| compound | space group | system | theory | remark | result |
|---|---|---|---|---|---|
| lone Ru adatom on 1.5% biaxially compressed Cu(100) | - | - | RPBE | not checked against measurements | hopping diffusion barrier in the easiest direction 0.739 eV; barrier for exchange with a surface atom 0.741 eV |
| Al₂Sc | No. 227 | vacant Al site | r2SCAN + dilute-defect thermodynamics | not checked against measurements | effective formation energy at low temperature (stoichiometric crystal) 1.60 eV |
| Al(CH₃)₂Cl* dissociation to Al(CH₃)₂* + Cl* on the (110) face of the γ phase of TiAl, Al-terminated | - | - | RPBE//rev-vdW-DF2 | this method puts whole depositions too far uphill | reaction energy (each species adsorbed separately) 0.33 eV |
| amorphous La₂Si₂O₇ with one added Ru atom | - | in charge state -1, EF = (E_VBM + E_CBM)/2, averaged over the most favourable site per cell | HSE06 on r2SCAN geometries | not checked against measurements; a learned potential made the glass | solution energy (against a free Ru atom) -0.64 eV |
| free-standing (011) slab of polar orthorhombic (Pca21) ZrO₂ with 8 cation layers | - | uncapped clean surfaces, c-axis polar, sides named for the polarization inherited from the bulk on cutting | HSE06 on r2SCAN+rVV10 geometries | not checked against measurements; the film left that phase as it relaxed, and what it became depends on the search | excess energy per surface area (mean of both faces, relative to the crystal) 1.164 J/m²; energy relative to the bulk monoclinic (P21/c) phase 406.1 meV per cation; vacuum level at the polarization's positive face minus that at its negative face 0.00 eV |
| alpha-Al₂O₃ | No. 167 | defect pair of F replacing O and a H interstitial, charge -1, spin 1/2, about C1 symmetry, nucleus: Al with 1 H at 1.58 Å and 5 O at 1.88 to 2.15 Å, 3.6 Å from the atom with the most spin | PBEsol on HSE06 geometries | this charge is never the stable one | quadrupole coupling eQVzz/h of ²⁷Al -13.6 MHz; net spin on the atom (in its Voronoi cell) 0.038 electrons |
| α-cristobalite SiO2(101) with 4.9 single silanols per nm² | - | etch step (*NH)(*O)2SiF + HCl(g) → (*O)2SiClF···*NH2 (HCl adding across the Si-N back bond; NH in place of one of the site's O neighbours), 1.63 nm² cell | r2SCAN+rVV10 | this method missed its lab check on barriers | activation barrier (from the adsorbed state) 0.71 eV; transition-state energy (relative to the separated reactants) 0.35 eV; reverse barrier 0.08 eV |
| Si | - | substitutional Ag dopant, spin state with total moment 1 μB for defect charge 0 and 2 μB for defect charge -1 | HSE | the spin is unsure; such values missed their lab check | relaxation energy (charge 0, from the geometry of charge -1) 0.08 eV; Huang Rhys factor (charge 0, from the geometry of charge -1) 4.9; effective phonon energy (charge 0, along the 0/-1 configuration coordinate) 16 meV; relaxation energy (charge -1, from the geometry of charge 0) 0.12 eV; Huang Rhys factor (charge -1, from the geometry of charge 0) 6.2; effective phonon energy (charge -1, along the 0/-1 configuration coordinate) 19 meV |
| Ta | Im-3m | Ag migration by the vacancy mechanism, on Ta's site, paired with a vacancy of Ta | optB86b-vdW on r2SCAN geometries | not checked against measurements | migration barrier (in all three dimensions) 0.98 eV; top of the highest hop in which the guest moves (above the lowest guest-vacancy pair) 0.98 eV; solute-vacancy binding energy (positive if they attract) 0.29 eV |
| 4H-SiC | P63mc | interstitial Ta, 4H polytype, charge -1, atom: Ta with 6 C at 2.21 to 2.38 Å and 6 Si at 2.27 to 2.41 Å, part of the defect | r²SCAN | - | Bader charge of Ta (ground state) 0.35 e |
| *AlH₂I → *AlHI + *H on the Al/Rh-terminated RhAl(110) facet | - | - | rev-vdW-DF2 | - | Al-H distance in the transition state (breaking bond) 2.35 Å; magnitude of the transition state's imaginary frequency (rigid slab) 277 cm-1; net Bader charge on the adsorbate in the transition state 0.68 e; zero-point correction to the forward barrier -0.03 eV |
| free-standing (010) slab of polar orthorhombic (Pca21) HfO₂ with 8 cation layers | - | c as the polar axis, uptake of 2 H₂O per surface in a 26 Å² cell | r2SCAN+rVV10 | not checked against measurements; sensitive to the arrangement of H; the k-mesh can miss a band edge | ionisation energy (mean of both faces) 7.28 eV; electron affinity (mean of both faces) 2.24 eV; calculated band gap (counting any surface states) 5.0 eV |
| electron-induced ion-pair dissociation of gaseous Si(CF₃)₃ into CF₃⁻ and rearranged Si(CF₃)₂⁺ | - | - | r2SCAN-D4//ωB97X-D3(BJ) | not checked against measurements | thermochemical threshold energy at 0 K 8.38 eV |
| initially unpassivated aluminum (100) surface with hydrogen adsorbed to an areal density of 0.8 atoms/nm² | - | 1.27 nm^2 surface supercell | r2SCAN+rVV10 | from a provisional projection | mean H-Al ICOHP (added H bonded to 2 Al) -3.08 eV; mean H-Al bond order ICOBI (added H bonded to 2 Al) 0.41 |
| amorphous InGaZnO₄ with a low mass density of 5.53 g cm⁻³ | - | O atom (bonded to 2 Ga and 1 Zn; 2.64 Å from the defect) at an O vacancy holding two H (charge +2; as one H on metal and a hydroxyl; the missing O was bonded to 1 In, 1 Ga and 1 Zn; nearest metals Zn at 1.9 Å, In at 2.1 Å, Ga at 2.7 Å, Zn at 3.4 Å and Zn at 3.4 Å) | r²SCAN | such values missed their lab check; a learned potential made the glass | quadrupole coupling C_Q of ¹⁷O 5.89 MHz; field-gradient asymmetry η 0.26 |
| oxygen interstitial close to the amorphous Al₂O₃/amorphous InGaZnO₄ interface | - | 5.3 Å into the amorphous InGaZnO4 from interface 2, bonded to 1 Ga + 1 O + 1 Zn at charge +2, bonded to 1 Ga + 2 In at charge -2 | HSE | one site in one model; this method missed its lab check | effective correlation energy U (charge 0) 0.80 eV |
| host Ga-O bond close to the interface of an amorphous HfO₂ film on amorphous InGaZnO₄ | - | 1.4 Å into the amorphous InGaZnO4 from interface 1, total charge 0, reaction: among the atoms of Ga-O + HF, a step that breaks Ga-O, In-O, In-O, In-O, In-F, In-O, In-O, Zn-O, Zn-O, O-Hf, O-Hf and Hf-O and forms Ga-F, Ga-O, Ga-O, Ga-O, In-O, In-O, In-O, In-O, Zn-O, O-Hf, Hf-O, Hf-O and Hf-H | r²SCAN | one path at one site in one model; may include a change elsewhere in the stack; not checked against measurements | energy of the initial state relative to the neutral site alone and HF in the gas -1.16 eV; energy of the final state relative to the neutral site alone and HF in the gas 0.01 eV |
| Pt_Ni in NiAl(100) (Al-terminated, site depth 4.3 Å) | - | - | rev-vdW-DF2 | - | height of Pt above the clean surface's top atoms -4.26 Å; displacement of Pt from the lattice site 0.05 Å; distance from Pt to the nearest Al 2.57 Å; distance from Pt to the nearest Ni 2.88 Å; Bader charge of Pt -2.74 e; largest displacement of a host atom 0.14 Å |
| clean (110) surface of molybdenum | - | tricarbonyl(trimethylenemethane)ruthenium adsorbed on a full inhibitor layer of trimethoxy(propyl)silane (bound by Si(nPr)(OMe)3 → SiC5H13O2* + CH2O* + ½ H2; 2.0 per nm²), 1.54 nm² slab cell, gas phase at 10 Pa | transition-state theory on rev-vdW-DF2//r2SCAN+rVV10 | not checked against measurements; with estimated vibrations | log10 of the equilibrium fractional coverage by the intact molecule, ignoring reactions (250 °C) -8.8 |
| otherwise clean GaN(101̄0) surface | - | reaction NH3(g) + CH3* → NH2* + CH4(g) (exchange with a surface group; the molecule's H atom bonds to the surface group's C atom, and the rest of the molecule stays on the surface) at a surface Al atom next to N, H bonded to a neighbouring N, A = 1.32 nm² per cell | transition-state theory on ωB97M-V//r2SCAN+rVV10 | not checked against measurements | log10 of the rate of crossing the barrier in s⁻¹ (from the gas at 1 Torr, per free site, 700 °C) 2.7; log10 of the rate of crossing the barrier in s⁻¹ (from the gas at 1 Torr, per free site, 900 °C) 2.6; log10 of the rate of crossing the barrier in s⁻¹ (from the gas at 1 Torr, per free site, 1100 °C) 2.5; log10 of the rate constant of crossing the barrier in s⁻¹ (from the adsorbed state, 700 °C) 6.0; log10 of the rate constant of crossing the barrier in s⁻¹ (from the adsorbed state, 900 °C) 7.2; log10 of the rate constant of crossing the barrier in s⁻¹ (from the adsorbed state, 1100 °C) 8.1 |
| wurtzite Al₀.₇₅Sc₀.₂₅N alloyed with Ga at 16.7% of the cation sites | - | (0001) layer biaxially strained by 0%, one quasi-random Al₂₈Sc₁₂Ga₈N₄₈ structure, one polar domain | r²SCAN | not checked against measurements | elastic constant C11 324 GPa; elastic constant C12 144 GPa; elastic constant C13 124 GPa; elastic constant C33 262 GPa; elastic constant C44 100 GPa |
| organosilicate glass (SiCOH) with one methyl group to three Si (modelled as Si30C10O55H30) | - | reaction Si-O + H2O → Si-OH + H-O of one molecule with one Si-O bond, at one 1.62 Å bond picked for a low transition state, with the attacked Si bonded to 4 O, and the leaving O to 2 Si at an angle of 122° to the bond | transition-state theory on r2SCAN+rVV10 | not checked against measurements; the glass is a bond-switching model; no tunnelling or back reaction | log10 of the prefactor in s⁻¹ (including the zero-point term, 900 °C) 11.2 |
| an extra Ca atom in organosilicate glass (SiCOH) with one methyl group to each Si | - | mean over cells' lowest sites | DD-PBE0 on r2SCAN geometries | not checked against measurements; the glass is a bond-switching model | transition level above valence band (+2/0) 5.78 eV |
| SiC (polytype 3C, space group F-43m, dopant Ge, C-site dopant occupancy 6.25%, concentration 3.0×10²¹ cm⁻³) | - | periodic charge-neutral doping, pristine r2SCAN lattice constants, SOC not included | TASK on r2SCAN geometries | not checked against measurements | shift of the valence band edge on doping (aligned at the host's cores) 0.721 eV; spectral weight kept by the valence band edge 56 %; share of the valence band edge on Ge 24 % |